{"formula": "Cd6Te5S", "sg": "No. 23", "xc": "DFT (LDA)", "mean density of states in a window of roughly ±0.4 eV centred on EF [states/eV per atom]": 0.072}